DFT results

| compound | space group | system | measured | theory | remark | theoretical band gap [eV] |
|---|---|---|---|---|---|---|
| BaCaCo2Si2 | P4mm, tetragonal | - | - | OFR2 | - | 0.0 |
| P3Cl14Br | I4/m, tetragonal | -3% uniaxial strain along [110] | - | HSE06 | - | 2.8 |
| CoZr4N5 | I4/m, tetragonal | - | - | HSE06 | not the ground state | 0.0 |
| Cu4HfZrSe6 | Pm, monoclinic | - | - | MN15 | - | 2.6 |
| Hf3TaS2Te5Se | Pm | +3% biaxial strain in the (010) plane, other dimensions held | - | LDA | - | 0.0 |
| CdHgZn2Te4 | Pm, monoclinic | - | - | WC | - | 0.4 |
| Ag2CdZn3Ga2S8 | P1 | +3% uniaxial strain along [010], other dimensions held | - | r2SCAN | - | 1.9 |
| CeYNi2Bi2 | P-4m2, tetragonal | - | - | r2SCAN | - | 0.0 |
| C4H6N2Se3 | P21/c | on the lattice of C4H6N2S3 | - | HSE06+D3 | - | 3.1 |
| Pd4AgAuSn2 | P4/nmm, tetragonal | - | - | TASK | - | 0.0 |
| InSnSb | I4mm, tetragonal | on the lattice of InSnBi | - | HSE06 | - | 0.0 |
| A15 Mo3Al | - | +2% uniaxial strain along [111] | unstrained Mo3Al (A15, Pm-3n): band gap = 0 eV (a metal, no gap) | MN12-SX | - | 0.0 |
| Pt2Ni3B2 | C2/m | at 4.5 GPa | - | r2SCAN | - | 0.0 |
| HfSnS2Te2 | P-3m1 | - | - | rev-vdW-DF2 | - | 0.0 |
| VPt2S6 | P-3m1 | at 8 GPa | - | LDA | - | 0.0 |
| InAl3STe5 | Cm, monoclinic | at 1.5 GPa | - | r2SCAN+rVV10 | - | 0.9 |
| orthorhombic tridymite (silica) | C2221, orthorhombic | +2.4% biaxial strain in the (010) plane | unstrained SiO2 (amorphous, fused silica): band gap = 9.0 eV (298 K) | r2SCAN | - | 6.2 |
| orthorhombic silicon disulfide | Ibam, orthorhombic | +2% uniaxial strain along [001] | - | r2SCAN+D3(BJ) | - | 3.2 |
| Cs2PbF6 | Fm-3m, cubic | - | - | evGW@r2SCAN | - | 8.7 |
| Mn2AlPt | P4/mmm, tetragonal | - | - | HSE06 | not the ground state | 0.0 |
| CoNi6Sb | P4/mmm, tetragonal | +0.5% biaxial strain in the (110) plane | - | PBEsol+DMFT | - | 0.0 |
| Mg2Zn4Se5Te | Cm, monoclinic | - | - | evGW@r2SCAN | - | 2.8 |
| Rb2KNbO4 | I-42m, tetragonal | - | - | HSE06 | - | 4.7 |
| TiSnSSe3 | - | two-dimensional crystal | - | PBEsol | - | 0.0 |